Calculated properties

baddeleyite-type hafnium(IV) oxide, Nb_Hf–V_O complex, charge -2, spin 1/2, on the O site with 4 Hf at a mean 2.20 Å, about C1 symmetry, nucleus: Nb with 6 O at 2.08 to 2.36 Å, part of the defect and with the most spin
functional: HSE
remark: transition-metal guests' couplings missed their lab check; much of the isotropic part may be the PAW potential's error; the PAW potential put a test molecule's isotropic part far off; the orbital term is left out, and may be large
isotropic hyperfine parameter a(⁹³Nb): -196 MHz

tetragonal (P42/nmc) ZrO2 with Al on 12.5% of the cation sites and compensating vacancies on 3.12% of the O sites, the dopants filling adjacent cation planes in turn normal to the polar phase's a axis, unstrained Zr28Al4O62 supercell
functional: r²SCAN
remark: not checked against measurements; the tetragonal cell has distorted in this method
computed band-gap energy (counting any defect levels): 4.31 eV